Simulation summary

Formula; Symmetry; Case; Method; Result
brannerite-type MnV2O6; C2/m; -2% biaxial strain in the (010) plane; DFT-PBEsol; "d_max from Mn to its first coordination shell 2.179 Å; out-of-plane strain normal to (010) 1.318 %"
MnFePd3Ni3; Amm2; +1.5% uniaxial strain along [010]; DFT-PBE; "d_max from Mn to its first coordination shell 2.733 Å; mean transverse normal strain -0.520 %"
Mn2NiZnAl4; Pmmm; -; DFT-PBE; d_max from Mn to its first coordination shell 2.808 Å
MnNi2Cu; Cmmm; +0.5% uniaxial strain along [100]; DFT (LDA); "d_max from Mn to its first coordination shell 2.502 Å; mean transverse normal strain -0.158 %"